First-principles data

monoclinic Bi3Cs3Te2SSe3 (Cm) / DFT (PBEsol) (remark: doubtful) / hole eff. mass (directional harmonic avg.) 0.760 m0
cubic SnIrNb (F-43m) / DFT (PBEsol) (remark: doubtful) / hole eff. mass (directional harmonic avg.) 0.377 m0
CdHg3O4 (Pm) / rVV10 / hole eff. mass (directional harmonic avg.) 1.290 m0 / Γ-point frequency of the computational cell's topmost phonon branch 525.6 cm⁻¹
monoclinic AlGa2ScN4 (P2/m) / TM (remark: doubtful) / hole eff. mass (directional harmonic avg.) 0.594 m0
rhombohedral RhKSe2 (R-3m) / DFT (PBEsol) / hole eff. mass (directional harmonic avg.) 1.174 m0 / Voigt–Reuss–Hill shear modulus 30.56 GPa / Young's modulus (Voigt–Reuss–Hill average) 77.97 GPa / elastic constant C11 128.4 GPa / elastic constant C12 39.62 GPa
monoclinic AgLu3O6 (P2/m) / DFT (PBEsol) / hole eff. mass (directional harmonic avg.) 1.889 m0
rhombohedral AlScF6 (R-3) / OFR2 (remark: doubtful) / hole eff. mass (directional harmonic avg.) 9.292 m0
SrBiBS4 (C2/m) / r2SCAN meta-GGA / hole eff. mass (directional harmonic avg.) 0.645 m0
orthorhombic CuScSe2 (Pnma) / r2SCAN+D3(BJ)-ATM / hole eff. mass (directional harmonic avg.) 0.368 m0
monoclinic AlNO4 (P2_1) / DFT (PBEsol) / hole eff. mass (directional harmonic avg.) 3.460 m0 / Voigt–Reuss–Hill shear modulus 23.64 GPa / Young's modulus (Voigt–Reuss–Hill average) 61.03 GPa / Poisson's ratio ν_H in the Hill approximation 0.291 / longitudinal sound speed in the polycrystalline material 5.530 km/s
MgHgZn2Te4 (P-4m2) / r2SCAN+D4 / hole eff. mass (directional harmonic avg.) 0.240 m0
orthorhombic Sn2ZrC3 (Imm2) / DFT (PBEsol) / hole eff. mass (directional harmonic avg.) 0.593 m0 / Voigt–Reuss–Hill shear modulus 50.81 GPa / Young's modulus (Voigt–Reuss–Hill average) 135.6 GPa / Poisson's ratio ν_H in the Hill approximation 0.334 / longitudinal sound speed in the polycrystalline material 5.706 km/s